Simulation summary

According to r²SCAN, Sc₂Pd (space group P6̄2m) has a ρλ figure of merit along the worst transport axis of 33.5 ×10⁻¹⁶ Ω m².
According to r²SCAN, HoCr₄Al₈ (space group I4/mmm) has an elastic stiffness C11 of 236 GPa, an elastic stiffness C12 of 29.6 GPa, an elastic stiffness C13 of 41.5 GPa, an elastic stiffness C33 of 190 GPa, an elastic stiffness C44 of 88.6 GPa and an elastic stiffness C66 of 75.2 GPa.
At the HSE level, CsAgThSe₃ (space group Cmcm) shows a theoretical lowest direct bandgap of 2.84 eV, a theoretical fundamental gap including spin–orbit effects of 2.73 eV and a theoretical smallest direct gap including spin–orbit coupling (SOC) of 2.80 eV.
At the r²SCAN level, LiNbSe3 (space group Cc) shows an E(VB) − E(VB−1) of 0.37 eV.
According to r²SCAN, In2Ru2O7 (space group Fd-3m) has a G of 91.2 GPa, a Young's modulus of elasticity of 239 GPa, a Poisson's ratio σ of 0.31, a theoretical density of 7.25 g/cc, a bulk modulus of 211 GPa and an AU of 0.10.
At the r²SCAN level, CaZnGa₃ (space group I4mm) shows a mean atoms-in-molecules (AIM) basin volume for Ca of 14.5 Å3, a mean atoms-in-molecules (AIM) basin volume for Zn of 19.0 Å3 and a mean atoms-in-molecules (AIM) basin volume for Ga of 20.7 Å3.
At the r2SCAN+rVV10 level, C₁₄H₈Cl₂ (space group P1̄) shows a theoretical lowest direct bandgap of 1.80 eV.
According to r²SCAN, Cu2PdGeSe4 (space group I-42m) has a small-sphere absorption in water over the 400–700 nm range of 19 μm²/μm³ and a small-sphere absorption in water over the 700–1350 nm range of 14 μm²/μm³.